First-principles data

Q: What does rev-vdW-DF2 give for an ordered monolayer of the amine C8H19N (R-NH2 → RNH2*, R = octyl) on clean AlN(10-10) surface (4.32 molecules per nm², 2 per cell) (remark: this kind of calculation missed its lab check; such changes were mostly too negative; protons moved, so the layer isn't quite the equation's product)?
A: The work function shift ΔΦ on coating (vacuum-level step, excluding band bending) is -0.30 eV.

Task: estimate the optB88-vdW on rev-vdW-DF2 geometries result for an ordered monolayer of the carboxylic acid C9H18O2 (R-COOH → RCOO* + ½ H2, R = octyl) on bare NiAl(110) (4.33 molecules per nm², 1 per cell) (remark: this kind of calculation missed its lab check; such changes were mostly too negative; noisy by about 0.05 eV).
Answer: WF shift vs. uncoated substrate -1.80 eV